Simulation summary

According to rVV10, monoclinic Au2In2Se3S (Pm, No. 6) (remark: without LO-TO splitting) has a highest zone-center phonon of 312 cm⁻¹.

At the r2SCAN meta-GGA level, rhombohedral Na2LaO6I (R-3, No. 148) (+2% biaxial strain parallel to (11-20)) (remark: without LO-TO splitting) shows a highest zone-center phonon of 739 cm⁻¹.

At the r2SCAN meta-GGA level, trigonal GaAl3N2As2 (P3m1, No. 156) (remark: without LO-TO splitting) shows a highest zone-center phonon of 689 cm⁻¹.

According to r2SCAN meta-GGA, Cs2MoOCl5 (I4mm) (remark: without LO-TO splitting) has a highest zone-center phonon of 973 cm⁻¹.

At the GGA-PBEsol level, monoclinic YAuS2 (P2/m, No. 10) (remark: without LO-TO splitting) shows a highest zone-center phonon of 339 cm⁻¹.

At the GGA-PBEsol level, LaAuGa6 (P4/mmm) (remark: without LO-TO splitting) shows a highest zone-center phonon of 256 cm⁻¹.

According to r2SCAN meta-GGA, Ni2GeO4 (Fd-3m) (at 8 GPa) (remark: without LO-TO splitting) has a highest zone-center phonon of 777 cm⁻¹.

At the r2SCAN meta-GGA level, Au2Ga2S3Se (C2) (on the lattice of Ag2Ga2S3Se) (remark: without LO-TO splitting) shows a highest zone-center phonon of 350 cm⁻¹.